DFT results

| formula | symmetry | system | theory | mean nuclear magnetic shielding of cadmium-113 [ppm] | σ(¹¹³Cd) spread between sites [ppm] |
|---|---|---|---|---|---|
| AgCdF3 | R3c | - | r²SCAN-L | 3965 | 0 |
| Ag2CdSiS4 | I-42m | element: Cd | r²SCAN-L | 3352 | 0 |